Simulation summary

Q: What does optB88-vdW//rev-vdW-DF2 give for the reaction W((CH3)3CN)2(N(CH3)2)2* → W((CH3)3CN)(N(CH3)2)2* + (CH3)3CN* on Si-terminated tetragonal WSi2(112) (remark: this method puts whole depositions too far uphill)?
A: The reaction energy with each species adsorbed separately is -1.02 eV.

Q: What does optB88-vdW//rev-vdW-DF2 give for the reaction Hf(MeCp)2N* + H* → Hf(MeCp)N* + MeCpH* on Hf/N-terminated HfN(100) (MeCpH: 1-methylcyclopentadiene) (remark: this method puts whole depositions too far uphill; an adsorbate's ring lies on the surface, and has nearly left its metal)?
A: The reaction energy with each species adsorbed separately is 0.73 eV.

Task: estimate the RPBE//rev-vdW-DF2 result for *Mo(OH)Cl4 + *H → *MoCl4 + *H2O over Mo/N-terminated β-phase Mo2N(001) (remark: this method puts whole depositions too far uphill).
Answer: reaction energy with each species adsorbed separately 0.36 eV

Q: What does optB88-vdW//rev-vdW-DF2 give for HCOOH* → HCOO* + H* on EtCp-precovered Rh(211) (1.7 EtCp/nm²) (slab cell with a surface area of 1.78 nm²) (remark: not checked against measurements)?
A: The reaction energy with each species adsorbed separately is -0.91 eV.

Q: What does rev-vdW-DF2 give for H2O_ad + I_ad → HI_ad + OH_ad on HfSi(210) (Si-terminated, b < c < a) (remark: not checked against measurements)?
A: The reaction energy with each species adsorbed separately is 0.77 eV.

Task: estimate the ωB97M-V//r2SCAN+rVV10 result for the ligand transfer F* + BCl3 → Cl* + BFCl2, which hands Cl to a top In atom (originally bonded to 6 F; already with 2 Cl in place of as many F) on InF3(01-12) (1.17 nm² cell) (remark: not checked against measurements; other bonds change too).
Answer: reaction energy to the adsorbed products, referenced to the separated reactants, excluding desorption -1.26 eV

Q: What does r2SCAN+rVV10//rev-vdW-DF2 give for the elementary step H2* → 2H* on Mo(110) in the presence of 12.5 NH* per nm² (slab cell with a surface area of 1.12 nm²) (remark: not checked against measurements)?
A: The reaction energy with each species adsorbed separately is -0.84 eV.

Q: What does r2SCAN+rVV10 give for the reaction Si-C + CH3OH → Si-OCH3 + H-C of one molecule with one Si-C bond in amorphous SiOCN with 11% H (modelled as Si40O40N18C10H14) (at one 1.98 Å bond picked for a low transition state and for a low product, with the attacked Si bonded to 2 O, 1 N and 1 C, and the leaving C to 2 H and 2 Si at angles of 97°, 109° and 140° to the bond) (remark: this method missed its lab check on reaction energies; the glass is a bond-switching model)?
A: The E(product) − E(empty glass) − E(free molecule) is -3.23 eV.